| Compound | Case | Theory | Remark | Areal density of Al(film)–Al(electrode) contacts [per nm²] | min. Al–Al contact length, film to electrode [Å] | Mean interfacial contact distance d(Al–Al) between film and electrode [Å] |
|---|---|---|---|---|---|---|
| wurtzite Al$_{0.67}$Sc$_{0.33}$N(0001) film sandwiched between two Mo(110) electrodes under short-circuit boundary conditions | 8 cation planes thick, ordered alloy with zigzag chains of the rarer cation, bcc Mo strained to fit the film, abrupt single-domain model, with Al in place of the metal of the electrode's first plane at its top interface, polarized away from the top interface, at the interface that the polarization points away from | r²SCAN+rVV10 | not checked against measurements; an electrode reconstructed | 2.4 | 2.87 | 2.88 |